## methylated amorphous SiO2 with 2.8 Si-CH3/nm² and 1.4 OH/nm² (model of SiOCH), reaction HCOOH → CH2O2(CH3)* (in which the surface's Si-C bond parts, with what it took from the surface in brackets), A = 1.45 nm², P = 10 Pa
transition-state theory on optB88-vdW//r²SCAN+rVV10 results
remark: r2SCAN+rVV10 missed its lab check on sticking probabilities; one patch of a glass that a learned potential made; the slab may have a lower form; with estimated vibrations
log10 of the rate constant from the adsorbed state in s⁻¹ at 250 °C: -19.4

## a-Si3N4 with 4.3 NH2/nm² and 4.3 NH/nm², reaction [C4H8O]* + Mo(PhEt)2 → [C4H8O]Mo(PhEt)* + PhEt (Mo(PhEt)2 = bis(ethylbenzene)molybdenum) at a full inhibitor layer of butanal (bound by butanal → C4H8O*; 0.9 per nm²), A = 1.16 nm², P = 10 Pa
transition-state theory on HSE06-D3(BJ)//r²SCAN+rVV10 results
remark: not checked against measurements; crowded by its periodic images; from a constrained structure, not a true saddle; its edge-sharing tetrahedra may be unusually reactive; one patch of a glass that a learned potential made; the slab has a lower form; with estimated vibrations
log10 of the rate constant from the adsorbed state in s⁻¹ at 250 °C: -11.7